First-principles data

We ran r²SCAN on Cr1 Fe1 Ir6 (P4/mmm) and found that its volume is 13.8 Å³ per atom.
When Al1 Ca5 Ga4 (P4/mmm) is calculated with r²SCAN, the volume is 24.5 Å³ per atom.
We ran r²SCAN on In4 Pd2 Sc3 (P-6) and found that its volume is 20.4 Å³ per atom.
We ran r2SCAN+rVV10 on As1 Sc1 Sr1 (I4/mmm) and found that its volume is 25.9 Å³ per atom.
When Cu3 Mn1 S4 (I-42m) is calculated with r²SCAN, the volume is 17.8 Å³ per atom.
We ran r²SCAN on ZrSe (Pnma) and found that its volume is 20.5 Å³ per atom.
When LaPd2Zn (Pnma) is calculated with r²SCAN, the volume is 19.5 Å³ per atom.
When C11H14CuN4O7 (P-1) is calculated with r2SCAN+rVV10, the volume is 8.8 Å³ per atom.
When Au2 In3 Mg8 (Cmmm) is calculated with r²SCAN, the volume is 23.0 Å³ per atom.
When B6 Dy4 O15 (C2/c) is calculated with r²SCAN, the volume is 9.5 Å³ per atom.
When Ce2 Na1 Rb1 S4 (Imma) is calculated with r2SCAN+rVV10, the volume is 27.3 Å³ per atom.
When Cl8 Fe2 Fr3 (C2/m) is calculated with r2SCAN+U+rVV10, the volume is 33.2 Å³ per atom.